Simulation summary

Sc₂S₃ (Fddd), Na substitutional on Sc (site 1 of 2), 1-in-16 replacement by DD-RSH-CAM (remark: doubtful: the moment doesn't fit the electron count, so bands are partly filled on this k-mesh) → calculated widest DOS gap near the Fermi level E_F 1.806 eV, calculated highest occupied to lowest unoccupied eigenvalue gap 0.000 eV, total spin magnetic moment of the cell 1 μ_B, largest local spin magnetic moment μ_spin 0.170 μ_B [measured: undoped Sc2S3 (Fddd): band gap 2.8 eV]
rock-salt ScN (Fm-3m), Zr substituting for Sc, 1 in 16 by r2SCAN meta-GGA → substitution energy E_sub -0.18 eV
MnFe2Co9 (P4/mmm) by DFT (PBEsol) → B_0 231 GPa
Pd₂Ge (P31m), Bi substitutional on Pd (11-fold site), 1-in-18 replacement by TM → density of states N(E) averaged over approximately E_F ± 0.4 eV 0.253 states/eV per atom